{"formula": "Au5Ag", "case": "(110) film, about 8 Å thick ({210} on the underlying cubic axes), with Pt for the outermost Au", "xc": "LDA", "remark": "doubtful", "DOS within ~0.2 eV of E_F [states/eV per atom]": 0.398}
{"formula": "Y4AgHg2In", "sg": "R-3m", "case": "(11-20) facet, 12.9 Å film", "xc": "LDA", "DOS within ~0.2 eV of E_F [states/eV per atom]": 1.090}
{"formula": "NiAuSn8", "sg": "C222", "case": "(010) surface, 11.6 Å film", "xc": "LDA", "remark": "doubtful", "DOS within ~0.2 eV of E_F [states/eV per atom]": 0.476}
{"formula": "theta-Al2Cu", "sg": "I4/mcm", "case": "(101) surface, 3.7 Å film", "xc": "PBE", "DOS within ~0.2 eV of E_F [states/eV per atom]": 0.524}
{"formula": "MnP-type NiSi", "case": "(001) facet, 14.0 Å film", "xc": "r²SCAN", "DOS within ~0.2 eV of E_F [states/eV per atom]": 0.413}
{"formula": "Co3Ni2Si10", "sg": "C2/m", "case": "(001) facet, 8.0 Å film", "xc": "r²SCAN", "DOS within ~0.2 eV of E_F [states/eV per atom]": 0.472}
{"formula": "ordered Ba0.5Ca0.5Si2", "sg": "C2221", "case": "(110) facet, 13.0 Å film", "xc": "BLYP", "DOS within ~0.2 eV of E_F [states/eV per atom]": 0.304}
{"formula": "hcp Ag", "sg": "P63/mmc", "case": "(10-10) surface, 7.4 Å film", "xc": "revPBE", "DOS within ~0.2 eV of E_F [states/eV per atom]": 0.286}
{"formula": "YCu2Ge2", "sg": "I4/mmm", "xc": "PBEsol", "DOS within ~0.2 eV of E_F [states/eV per atom]": 0.226}
{"formula": "RuNi", "sg": "R-3m", "case": "(10-10) facet, 6.0 Å film", "xc": "PBE", "DOS within ~0.2 eV of E_F [states/eV per atom]": 1.706}
{"formula": "SnSi", "sg": "I-4m2", "case": "(100) surface, 8.0 Å film", "xc": "PBE", "DOS within ~0.2 eV of E_F [states/eV per atom]": 0.436}
{"formula": "L12 AuAg3", "sg": "Pm-3m", "case": "(111) surface, 7.0 Å film", "xc": "PBEsol", "remark": "doubtful", "DOS within ~0.2 eV of E_F [states/eV per atom]": 0.491}
{"formula": "NbMoAs4", "sg": "C2/m", "case": "(100) facet, 16.8 Å film", "xc": "r2SCAN+rVV10", "DOS within ~0.2 eV of E_F [states/eV per atom]": 0.447}
{"formula": "Rh", "case": "(001) film, about 12 Å thick, with Pd for the outermost Rh", "xc": "PBE", "DOS within ~0.2 eV of E_F [states/eV per atom]": 1.735}
{"formula": "Ag3In", "case": "thin (111)-oriented layer, about 10 Å thick, with Li for the outermost Ag", "xc": "LDA", "DOS within ~0.2 eV of E_F [states/eV per atom]": 0.580}
{"formula": "RhO2", "sg": "P42/mnm", "case": "(100) surface, 6.7 Å film", "xc": "LDA", "DOS within ~0.2 eV of E_F [states/eV per atom]": 0.912}
{"formula": "CoMoGe2", "sg": "P21", "case": "(100) facet, 9.6 Å film", "xc": "PBE", "DOS within ~0.2 eV of E_F [states/eV per atom]": 0.760}
{"formula": "NbWS2Se2", "sg": "Cm", "case": "2D form, 2 layers", "xc": "optB86b-vdW", "DOS within ~0.2 eV of E_F [states/eV per atom]": 0.533}
{"formula": "Ba2CuO3", "sg": "Immm", "case": "(001) facet, 6.5 Å film", "xc": "PBE+D3(BJ)", "remark": "doubtful", "DOS within ~0.2 eV of E_F [states/eV per atom]": 0.109}
{"formula": "TiTaSi4", "sg": "F222", "case": "(110) facet, 6.2 Å film", "xc": "PBEsol", "DOS within ~0.2 eV of E_F [states/eV per atom]": 0.661}
{"formula": "HfVN2", "sg": "P-6m2", "case": "(11-20) facet, 8.8 Å film", "xc": "PBEsol", "DOS within ~0.2 eV of E_F [states/eV per atom]": 0.548}
{"formula": "Au3AgIn", "sg": "P3m1", "case": "(11-20) facet, 9.2 Å film", "xc": "PBE+D3(BJ)", "remark": "doubtful", "DOS within ~0.2 eV of E_F [states/eV per atom]": 0.367}
{"formula": "L12 Zr3Al", "case": "(111) facet, 10.1 Å film", "xc": "r²SCAN", "DOS within ~0.2 eV of E_F [states/eV per atom]": 1.374}
{"formula": "ordered Sn0.25Si0.25Ge0.5", "sg": "P3m1", "xc": "PBEsol", "remark": "doubtful", "DOS within ~0.2 eV of E_F [states/eV per atom]": 0.089}
{"formula": "Au3Ag2", "sg": "Immm", "case": "(001) facet, 21.5 Å film", "xc": "PBE", "DOS within ~0.2 eV of E_F [states/eV per atom]": 0.257}
{"formula": "Ti", "case": "(11-20) film, about 9 Å thick", "xc": "rSCAN", "remark": "doubtful", "DOS within ~0.2 eV of E_F [states/eV per atom]": 0.827}
{"formula": "rock-salt YSb", "sg": "Fm-3m", "xc": "revPBE", "DOS within ~0.2 eV of E_F [states/eV per atom]": 0.143}
{"formula": "rhombohedral Ni3S2", "xc": "r²SCAN", "DOS within ~0.2 eV of E_F [states/eV per atom]": 0.421}
{"formula": "Pd3Zn", "sg": "P63/mmc", "case": "(0001) surface, 4.5 Å film", "xc": "LDA", "DOS within ~0.2 eV of E_F [states/eV per atom]": 1.056}
{"formula": "FeCoSi4", "sg": "C2/m", "case": "(001) surface, 12.9 Å film", "xc": "WC", "remark": "doubtful", "DOS within ~0.2 eV of E_F [states/eV per atom]": 0.571}
{"formula": "CoNiGeSi", "sg": "P21", "case": "(100) facet, 9.1 Å film", "xc": "PBE", "DOS within ~0.2 eV of E_F [states/eV per atom]": 0.538}
{"formula": "TiGe2", "case": "thin (010)-oriented layer, about 11 Å thick", "xc": "PBE", "DOS within ~0.2 eV of E_F [states/eV per atom]": 0.519}